Calculated properties

a-In–Ga–Zn–O with cation ratio In:Ga:Zn = 10:1:1, Zn atom (bonded to 4 O at 1.91 to 2.06 Å), defect-free, quenched sample 3 | r2SCAN with semicore states (remark: such values missed their lab check; a learned potential made the glass; the sign means little, as η is near 1) | zinc-67 quadrupolar coupling C_Q: -18.6 MHz
gaseous TiOI⁺, singlet, cation of: iodooxotitanium | ωB97X-D3(BJ) | distance between the titanium and oxygen atoms: 1.546 angstrom | distance between the titanium and iodine atoms: 2.460 angstrom | bond angle ∠(I–Ti–O): 110 °
L12 zirconium trialuminide (space group Pm$\bar{3}$m), r2SCAN structure | r2SCAN + SOC + Boltzmann transport with a constant relaxation time (remark: the same calculation in r2SCAN missed its lab check on Hall coefficients for a constant mean free path) | ordinary R$_{H}$ (295 K, B → 0): -2.15 ×10⁻¹⁰ m³/C
amorphous In-Zn oxide (In:Zn = 1:3), mean spectrum of 8 random O atoms, defect-free, quenched sample 3, 1 eV broadening, energy scale calibrated to ZnO's measured peak | r2SCAN with a full core hole (remark: not checked against measurements; a learned potential made the glass) | cross-section at the top of the only O K-edge NEXAFS peak: 0.93 Mb
α-cristobalite SiO$_{2}$(101) with single silanols (one OH per surface Si) at 4.9 per nm², reaction O-GaMe2* + H2O + H2O → O-GaMe(OH)* + CH4 + H2O (co-reactant's ligand exchange; following O-H* + GaMe3 → O-GaMe2* + CH4; the grafted Ga is bonded to one O and one OH of the surface), 1.63 nm² cell | ωB97M-V//r2SCAN+rVV10 with a CCSD(T) cluster correction (remark: r2SCAN+rVV10 missed its lab check on barriers) | ΔE‡ (from the adsorbed state): 1.41 eV | transition state energy with respect to the isolated reactants: -0.02 eV | reverse reaction barrier relative to the adsorbed product state: 2.07 eV
a-In$_{2}$O$_{3}$, In atom (bonded to 5 O; 3.03 Å from the defect) at interstitial H (charge +1; as a hydroxyl; nearest metals In at 2.5 Å, In at 2.6 Å, In at 2.7 Å, In at 2.8 Å and In at 3.0 Å) | HSE06 on r2SCAN geometries (remark: such values missed their lab check, which had only other elements; a learned potential made the glass) | ¹¹⁵In NQCC (C_Q): -246 MHz
a-In–Ga–Zn–O with cation ratio In:Ga:Zn = 2:1:1, O atom (bonded to 3 In; 2.27 Å from the defect) at an O vacancy holding two H (charge +2; as one H on metal and a hydroxyl; the missing O was bonded to 4 In; nearest metals In at 2.0 Å, In at 2.3 Å, In at 2.4 Å, In at 2.7 Å and In at 3.6 Å) | LAK on r2SCAN geometries (remark: such values missed their lab check; a learned potential made the glass) | ¹⁷O quadrupolar coupling constant C_Q: 4.35 MHz
cubic elemental tantalum (space group Im$\bar{3}$m), substitutional Ti on the Ta site at the maximum of the generalized stacking fault energy (GSFE) curve for 1/2[1$\bar{1}$1] slip on the (110) plane | RPBE on r2SCAN geometries (remark: not checked against measurements) | E$_{seg}$ at the site nearest the fault plane, negative for binding: -0.120 eV
monoclinic Al$_{7}$BN$_{8}$ (space group Cm), vanadium substituting for Al, an ordered alloy, on the 4b site with 4 N neighbours at a mean 1.90 Å, with the pure elements as reservoirs | rev-vdW-DF2 with HSE06 band edges (remark: not checked against measurements) | formation energy with the Fermi level at midgap: 2.07 eV | defect charge state q (E$_{F}$ at midgap): 1 e
cyclo-CH$_{2}$CH$_{2}$CH$_{2}$CHCH$_{2}$CH$_{2}$CHCH adsorption structure on Ru(0001) | rev-vdW-DF2 (remark: this method missed its lab check) | formation energy relative to CH$_{4}$(g) and H$_{2}$(g): 5.53 eV
Co at the Σ5 (310)[001] symmetric tilt grain boundary in fcc Ir, substituting for Ir 2.3 Å from the boundary plane, one solute atom per 0.94 nm² | r2SCAN (remark: this method missed its lab check) | impurity segregation energy with respect to the substitutional position in bulk Ir (negative = attractive): 0.07 eV
a-In–Ga–Zn–O with cation ratio In:Ga:Zn = 3:1:2, H atom (neighbours Zn at 1.73 Å (which has 4 O), In at 1.87 Å (5 O); nearest O at 2.36 and 2.39 Å) at interstitial H (charge 0; as H on metal; nearest metals Zn at 1.7 Å, In at 1.9 Å, In at 2.8 Å, Zn at 2.9 Å and Zn at 3.0 Å) | HSE06 on r2SCAN geometries (remark: a learned potential made the glass; the structure isn't a minimum in HSE06; this form is never the stable one in HSE06) | s-orbital spin population in the atom's PAW sphere: 0.132 electrons
orthorhombic nickel monosilicide (space group Pnma), Co substituting for Si (Co$_\text{Si}$) | RPBE | local magnetic moment of the Co defect atom, positive when parallel to the cell's total moment: 1.71 Bohr magnetons
AlH adsorbed on Al-terminated γ-TiAl(110) | rev-vdW-DF2 (remark: this method missed its lab check) | E$_{form}$ (ref. Al(s), H$_{2}$(g)): -0.49 eV
bond scission of adsorbed MoF$_{6}$ that gives MoF$_{5}$* and F* on molybdenum (110) | rev-vdW-DF2 (remark: this method missed its lab check; the saddle is mainly another motion than the bond's breaking) | saddle-point energy with respect to the gaseous reactant: -1.94 eV
amorphous InGaZnO4 of low density (5.53 g/cm³), Ga atom (neighbours O at 1.83, 1.84 and 1.88 Å; H at 1.65 Å; nearest metal In at 3.02 Å; 1.65 Å from the defect) at an O vacancy holding one H (charge +1; as H on metal; the missing O was bonded to 2 In, 1 Ga and 1 Zn; nearest metals Ga at 1.8 Å, In at 2.2 Å, In at 2.6 Å, Zn at 3.6 Å and Zn at 3.7 Å) | r2SCAN ΔSCF (remark: not checked against measurements; a learned potential made the glass; includes a lasting rearrangement of the glass; without the cell's charged background, about 0.2 eV higher per unit of positive charge) | Ga 2p chemical shift in binding energy, referenced to the average of all Ga sites in the defect-free film: -0.03 eV